First-principles data

1. La8Ge3Sb3 [No. 5]: r2SCAN+rVV10 theoretical band gap 0.0 eV
2. ScZn2Ga3 [No. 65]: r2SCAN electric field gradient Vzz at Sc -0.51 ×10²¹ V/m², ηQ(Sc) 0.51, absolute value of eQV_zz/h at the scandium nucleus 2.73 MHz, highest nuclear quadrupole resonance frequency of scandium 0.570 MHz, electric field gradient Vzz at Zn 0.76 ×10²¹ V/m², ηQ(Zn) 0.42
3. Ca3Cu4Al2 [No. 12]: r2SCAN ωp 4.13 eV, rms electron group velocity at EF 5.23 ×10⁵ m/s, λ × ρ0 17.1 ×10⁻¹⁶ Ω m², minimum unscreened plasma frequency 2.56 eV, highest plasma frequency ωp in any direction 5.25 eV, resistivity–mean free path product along the best axis 11.8 ×10⁻¹⁶ Ω m²
4. C19H12N2O2 [No. 20]: r2SCAN+rVV10 shifted to the HSE06 gap E_onset (direct absorption, α = 1/μm) 3.63 eV, theoretical absorption onset relative to the band gap 0.01 eV, E_onset (direct absorption, α = 10/μm) 4.10 eV, direct-transition absorption coefficient α(589 nm) 0.00 per μm, ideal solar cell efficiency η (thickness L = 0.5 μm, direct absorption) 0.6 %
5. CsMgZnCl5 [C2/c]: r2SCAN+rVV10 effective hole mass 11° away from the [101] direction 2.8 m_0, b-axis hole mass mh,b 5.4 m_0, effective hole mass 13° away from the [10−1] direction 9.3 m_0
6. Pd8Au2B [No. 44]: r2SCAN resistivity–mean free path product along the worst axis 18.1 ×10⁻¹⁶ Ω m²
7. Ba4Cu3SnO9 [No. 223]: r2SCAN ΘCW -288 K
8. Cu5P [No. 65]: r2SCAN electronic density of states at the Fermi level N(EF) 0.31 per eV per atom